Calculated properties

1. CoCNO2H5Cl2 (space group C2/c): PBEsol+DMFT maximum long-time d-shell magnetic moment in the paramagnetic phase 2.867 μB, largest unscreened (instantaneous) d-shell local moment 2.892 μB
2. SrCo2GeN (space group Cmcm): PBEsol+DMFT maximum long-time d-shell magnetic moment in the paramagnetic phase 0.238 μB, largest unscreened (instantaneous) d-shell local moment 1.501 μB, effective mass enhancement 1.467
3. Ti2FeRh2CuAl2 (space group P-4m2): PBEsol+DMFT maximum long-time d-shell magnetic moment in the paramagnetic phase 0.410 μB, largest unscreened (instantaneous) d-shell local moment 1.726 μB
4. A15 V3As: PBEsol+DMFT maximum long-time d-shell magnetic moment in the paramagnetic phase 0.129 μB, largest unscreened (instantaneous) d-shell local moment 1.858 μB, effective mass enhancement 1.256
5. TiFe4In (space group F-43m), neutral V_Ti, supercell of 24 atoms: PBEsol+DMFT maximum long-time d-shell magnetic moment in the paramagnetic phase 1.573 μB, largest unscreened (instantaneous) d-shell local moment 2.260 μB
6. Ca2MnPd9 (space group P4/mmm), neutral H_i, supercell of 24 atoms: PBEsol+DMFT maximum long-time d-shell magnetic moment in the paramagnetic phase 4.025 μB, largest unscreened (instantaneous) d-shell local moment 4.102 μB
7. Pt5NiAs (space group Pmmm), Ga substituting for As, 1 in 4: PBEsol+DMFT maximum long-time d-shell magnetic moment in the paramagnetic phase 0.521 μB, largest unscreened (instantaneous) d-shell local moment 1.065 μB
8. RhCu3 (space group I4/mmm), (100) surface, 3.7 Å film: PBEsol+DMFT maximum long-time d-shell magnetic moment in the paramagnetic phase 0.223 μB, largest unscreened (instantaneous) d-shell local moment 1.131 μB, effective mass enhancement 1.247